Calculated properties

In2Al3P3As2 [R3m, #160], +0.8% biaxial strain in the (0001) plane / RPBE / electron band mass: 0.10 m_0
ScTaO4 (scandium tantalum oxide) [P-4m2, #115] / GGA-PBEsol (remark: doubtful) / electron band mass: 0.65 m_0
ordered GeS0.125Se0.875 [Pm, #6] / rev-vdW-DF2 / electron band mass: 0.24 m_0
ordered Cs0.5Li1.5S [P-3m1, #164] / WC / electron band mass: 0.43 m_0